We ran r2SCAN+rVV10 on tetragonal GaTlTe2(110) (space group I4/mcm, tetragonal) (outermost layer a half-occupied layer of Tl, subsurface Te) and found that its calculated surface gap is 0.67 eV.
When the (111) surface of type-II clathrate Ge (space group Fd-3m) (ending in 6 Ge over 3 Ge) is calculated with DFT (r2SCAN), the calculated surface gap is 0.62 eV.
We ran r2SCAN+rVV10 on the (010) surface of Ba2YGaTe5 (space group Cmc21) (ending in half a plane of Te over Te) and found that its calculated surface gap is 0.11 eV.
We ran r2SCAN+rVV10 on monoclinic HgAg2GeTe3S(010) (space group Cm, monoclinic) (outermost layer Te, subsurface Ag) and found that its calculated surface gap is 0.35 eV.